Calculated properties

Calculations on K4CoO4 (P42/nmc) with hybrid DFT (HSE06) yield a sizes of the largest moments within atomic spheres (Co) of 3.06 μB and a sizes of the largest moments within atomic spheres (O) of 0.37 μB. Calculations on KZnNpSe3 (No. 63) with r²SCAN+rVV10 yield an other spins edge below the valence band top of 1.78 eV and an other spins edge above the conduction band bottom of 0.14 eV.